{"compound": "MoO(PO4)", "space_group": "P4/n, no. 85", "method": "DFT-r2SCAN", "energy of formation [eV/atom]": -2.23}
{"compound": "Ca2Cu2Zn", "space_group": "Immm, no. 71", "system": "(310) surface", "method": "DFT-PBEsol", "work function [eV]": 3.19}
{"compound": "SmIr2Si2", "space_group": "I4/mmm, no. 139", "method": "DFT-r2SCAN", "volume [Å³/atom]": 16.8}
{"compound": "Ho3Cu3AlSi2", "space_group": "Pnma, no. 62", "system": "(101) surface", "method": "DFT-r2SCAN", "work function [eV]": 3.17}
{"compound": "Co3FeNbTe4", "space_group": "Cm", "method": "DFT-r2SCAN", "bulk modulus [GPa]": 58}
{"compound": "Fe2VAl", "space_group": "Fm-3m, no. 225", "system": "(110) surface, spin polarisation off", "method": "DFT-r2SCAN", "work function [eV]": 4.79}
{"compound": "CsAgTeSe2", "space_group": "C2/m", "method": "r2SCAN+rVV10", "bulk modulus [GPa]": 24}
{"compound": "ZrGa2Ge", "space_group": "I-4m2, no. 119", "method": "DFT-r2SCAN", "energy of formation [eV/atom]": -0.43}
{"compound": "AlAs (aluminum arsenide)", "space_group": "P6_3mc, no. 186", "method": "r2SCAN+rVV10", "shear modulus [GPa]": 44, "Young's modulus [GPa]": 111, "expt.": "AlAs (F-43m): shear modulus 44 GPa, Young's modulus 116 GPa"}
{"compound": "TaNiPd2", "space_group": "I4/mmm, no. 139", "system": "(112) surface, spin polarisation off", "method": "DFT-r2SCAN", "surface energy [J/m2]": 2.15}
{"compound": "Sr2GdOsO6", "space_group": "C2/m, no. 12", "method": "DFT-HSE06", "calculated band gap [eV]": 2.16}
{"compound": "Zr5Pt2In4", "space_group": "Pnma, no. 62", "system": "(301) surface", "method": "DFT-r2SCAN", "surface energy [J/m2]": 1.52}
{"compound": "Na2Ir3O8", "space_group": "C2/m, no. 12", "method": "DFT-r2SCAN", "net moment [μB/atom]": 0.00}
{"compound": "Hg2Cd2TeSe3", "space_group": "P-4m2", "method": "r2SCAN+rVV10", "bulk modulus [GPa]": 50}
{"compound": "Y4GaThS4", "space_group": "I4/m, no. 87", "system": "(310) surface", "method": "DFT-r2SCAN", "remark": "on (310), with the saddle 0.08 eV below the gas", "barrier to splitting gaseous NH3 in r2SCAN [eV]": 0.00}
{"compound": "Nd3MnSi5", "space_group": "P-62m, no. 189", "method": "DFT-r2SCAN", "energy of formation [eV/atom]": -0.69}
{"compound": "Mg2Hf2C", "space_group": "P-3m1, no. 164", "system": "(0001) surface", "method": "DFT-r2SCAN", "work function [eV]": 4.07}
{"compound": "CrSiTeO8", "space_group": "C222_1, no. 20", "method": "r2SCANh", "calculated band gap [eV]": 3.39}
{"compound": "PbGd15O24", "space_group": "P1, no. 1", "method": "DFT-HSE06", "calculated band gap with spin-orbit coupling [eV]": 2.46}
{"compound": "LaLuSe3", "space_group": "Pnma", "method": "DFT-HSE06", "calculated least direct gap [eV]": 2.36, "calculated band gap with spin-orbit coupling [eV]": 1.89}
{"compound": "anatase hafnia", "method": "DFT-r2SCAN", "density [g/cm³]": 8.32, "energy above competing phases [meV/atom]": 33, "cohesive energy [eV/atom]": 7.78, "expt.": "HfO2 (monoclinic, P21/c): cohesive energy 7.6959 eV per atom (0 K); HfO2 (tetragonal, P42/nmc): density 10.01 g/cm³ (theoretical density)"}
{"compound": "Ca3Mg3TlIn2Si3SbAs2", "space_group": "P31m, no. 157", "method": "DFT-HSE06", "calculated band gap [eV]": 0.64}
{"compound": "CdSnO3 (cadmium metastannate)", "space_group": "Pnma, no. 62", "method": "DFT-HSE06", "volume [Å³/atom]": 12.1}
{"compound": "K4Cu2Te2S", "space_group": "C2/c", "method": "DFT-r2SCAN", "density [g/cm³]": 3.01, "cohesive energy [eV/atom]": 2.97}
{"compound": "Th5N6H2", "space_group": "R-3m, no. 166", "method": "DFT-r2SCAN", "shear modulus [GPa]": 52, "Young's modulus [GPa]": 139}
{"compound": "KHC2O", "space_group": "P1, no. 1", "method": "r2SCAN+rVV10", "energy of formation [eV/atom]": -0.84}
{"compound": "Tl2MoO6", "space_group": "I41/acd", "method": "DFT-r2SCAN", "volume [Å³/atom]": 13.9}
{"compound": "Ni3Al2Si3", "space_group": "R-3m", "system": "(10-11) surface, no spin", "method": "DFT-r2SCAN", "work function [eV]": 4.86}
{"compound": "Ca3Ga3TaSi2O14 (CTGS)", "space_group": "P321, no. 150", "system": "(10-10) surface, against: SiC", "method": "band alignment (HSE06, as a correction to r2SCAN)", "barrier for electrons from cubic SiC by HSE06 [eV]": 1.48, "barrier for holes from cubic SiC by HSE06 [eV]": 2.17, "limiting barrier from cubic SiC by HSE06 at the most stable face [eV]": 1.48}
{"compound": "TiAs2O7 (titanium pyroarsenate)", "space_group": "P2_1/c, no. 14", "method": "DFT-r2SCAN", "energy of formation [eV/atom]": -1.90}
{"compound": "ScFe3Si2", "space_group": "P6/mmm, no. 191", "method": "DFT-r2SCAN", "largest atomic moment [μB]": 2.21, "magnetisation [T]": 0.00, "size of the spin polarisation at Fermi level [%]": 0.00, "lead of parallel spins over the best other order [meV per magnetic atom]": -81}
{"compound": "ZnSi2N2", "space_group": "Cmc2_1, no. 36", "system": "(100) surface", "method": "DFT-r2SCAN", "work function [eV]": 3.95}